Calculated properties

The reaction Ge-Ge + CH3OH → Ge-OCH3 + H-Ge of one molecule with one Ge-Ge bond in a-GeSe (at one 2.55 Å bond selected for low transition-state energy, attacked Ge coordinated by 1 Se and 3 Ge, leaving Ge by 3 Se and 1 Ge, its other bonds at 110°, 110° and 127° to the breaking bond) was studied in r2SCAN on r2SCAN+rVV10 geometries (remark: barely checked against measurements; a learned potential made the glass; other bonds change too; probably about 0.2 eV too low, to judge by coupled cluster on molecules; the highest of 2 saddles; a higher saddle may lie on the way), where its reaction barrier measured from the free molecule and the empty glass equals 1.62 eV and its activation energy relative to the molecule's lowest-energy state next to the bond equals 0.63 eV. The reaction Si-N + HCl → Si-Cl + H-N of one molecule with one Si-N bond in silicon-rich hydrogenated amorphous silicon nitride (SiN:H) with 13% H (modelled as Si52N56H16) (lowest found in a search over such bonds) was studied in PBE0-D3(BJ) on r2SCAN+rVV10 geometries (remark: barely checked against measurements; the glass is a bond-switching model; probably about 0.2 eV too low, to judge by coupled cluster on molecules; the attacked bond doesn't fully break), where its reaction barrier measured from the free molecule and the empty glass equals -0.30 eV. The reaction Si-N + HCl → Si-Cl + H-N of one molecule with one Si-N bond in a-Si4O5N2 (lowest value found among bonds of this type) was studied in r2SCAN+rVV10 (remark: barely checked against measurements; a learned potential made the glass; probably about 0.2 eV too low, to judge by coupled cluster on molecules; the attacked bond doesn't fully break), where its reaction barrier measured from the free molecule and the empty glass equals -0.41 eV. The reaction Si-O + H2S → Si-SH + H-O of one molecule with one Si-O bond in amorphous SiOCN network in which 11% of the atoms are hydrogen (simulation cell Si40O40N18C10H14) (attack on the Si of an SiO4 unit at one 1.63 Å bond chosen for a low saddle point, leaving O shared by 2 Si with a bridging angle of 156°) was studied in PBE0-D3(BJ) on r2SCAN+rVV10 geometries (remark: barely checked against measurements; the glass is a bond-switching model; probably about 0.2 eV too low, to judge by coupled cluster on molecules), where its reaction barrier measured from the free molecule and the empty glass equals 0.98 eV and its activation energy relative to the molecule's lowest-energy state next to the bond equals 1.59 eV. The reaction Si-O + HCl → Si-Cl + H-O of one molecule with one Si-O bond in SiOₓ (amorphous, x = 1.5, cell formula Si44O66) (attack at the Si of one SiO4 unit, 1.63 Å bond picked for low final-state energy, leaving O shared by 2 Si with a bridging angle of 153°) was studied in rev-vdW-DF2 on r2SCAN+rVV10 geometries (remark: barely checked against measurements; the glass is a bond-switching model; probably about 0.2 eV too low, to judge by coupled cluster on molecules), where its reaction barrier measured from the free molecule and the empty glass equals 1.13 eV and its activation energy relative to the molecule's lowest-energy state next to the bond equals 1.15 eV. The reaction O-H* + NbF5 → O-NbF4* + HF (first ligand exchange) on α-Al2O3(0001) bearing 15.3 bridging OH per nm² (hydroxylated) (slab area 1.37 nm² per cell) was studied in r2SCAN+rVV10 (remark: this method missed its lab check on barriers), where its barrier height measured from the separated reactants equals -1.25 eV, its transition-state energy relative to the adsorbed products equals 0.95 eV and its overall energy barrier including desorption (largest rise from any state to a subsequent one) equals 0.76 eV. The reaction Si-O + H2S → Si-SH + H-O of one molecule with one Si-O bond in amorphous organosilicate dielectric (SiCOH) averaging 0.33 methyl groups per silicon atom (simulated as Si30C10O55H30) (attack on the Si of an SiO4 unit at one 1.62 Å bond chosen for a low saddle point, leaving O shared by 2 Si with a bridging angle of 122°) was studied in rev-vdW-DF2 on r2SCAN+rVV10 geometries (remark: barely checked against measurements; the glass is a bond-switching model; probably about 0.2 eV too low, to judge by coupled cluster on molecules), where its reaction barrier measured from the free molecule and the empty glass equals 1.11 eV and its activation energy relative to the molecule's lowest-energy state next to the bond equals 1.58 eV. Within r2SCAN on r2SCAN+rVV10 geometries, the reaction Al-O + H2S → Al-SH + H-O of one molecule with one Al-O bond in a-LaAlO3 (one site chosen for a low-lying TS, bond length 1.73 Å, attacked Al neighbors: 4 O, leaving O neighbors: 2 Al + 1 La, angles to the bond: 114°, 138°) (remark: barely checked against measurements; a learned potential made the glass; other bonds change too; probably about 0.2 eV too low, to judge by coupled cluster on molecules; the search is unsure in glasses with a metal; the attacked bond doesn't fully break; includes a lasting rearrangement of the glass) is found to have a reaction barrier measured from the free molecule and the empty glass of 1.49 eV. Within r2SCAN+rVV10, the etch step (*Si)SiF3 + Cl(g) → *Si• + SiClF3(g) (Cl• breaking the last Si-Si back bond; once the site has reacted with 2 F2) on Si(100)-(2×1):F with one F on each dimer atom (1.18 nm^2 surface supercell) (remark: this method missed its lab check on barriers; a barrierless path may exist; semilocal DFT tends to lower or remove radicals' barriers; without the halogen atom's spin-orbit coupling) is found to have an ETS − E_separated reactants of -0.03 eV. The reaction Si-C + CH3OH → Si-OCH3 + H-C of one molecule with one Si-C bond in amorphous SiOC (9 at.% C, no H, modeled as Si42C10O64) (local environment of one typical 1.93 Å bond: 2 O and 2 C around the attacked Si, 4 Si around the leaving C, whose remaining bonds make 109°, 113° and 117° with that bond) was studied in PBE0-D3(BJ) on r2SCAN+rVV10 geometries (remark: barely checked against measurements; the glass is a bond-switching model; probably about 0.2 eV too low, to judge by coupled cluster on molecules), where its reaction barrier measured from the free molecule and the empty glass equals 3.22 eV. The reaction Si-O + H2S → Si-SH + H-O of one molecule with one Si-O bond in borophosphosilicate glass with three B and two P to 14 Si (modelled as Si28B6P4O75) (mean over 3 typical bonds) was studied in PBE0-D3(BJ) on r2SCAN+rVV10 geometries (remark: barely checked against measurements; the glass is a bond-switching model; probably about 0.2 eV too low, to judge by coupled cluster on molecules), where its reaction barrier measured from the free molecule and the empty glass equals 2.15 eV and its activation energy relative to the molecule's lowest-energy state next to the bond equals 1.98 eV. The reaction Se-Se + HCl → Se-Cl + H-Se of one molecule with one Se-Se bond in a-GeSe2 (one bond chosen as typical (2.35 Å), attacked Se coordinated by 1 Se and 1 Ge, leaving Se by 1 Se and 1 Ge, angle to the bond 99°) was studied in rev-vdW-DF2 on r2SCAN+rVV10 geometries (remark: barely checked against measurements; a learned potential made the glass; other bonds change too; probably about 0.2 eV too low, to judge by coupled cluster on molecules), where its reaction barrier measured from the free molecule and the empty glass equals 1.08 eV and its activation energy relative to the molecule's lowest-energy state next to the bond equals 1.55 eV.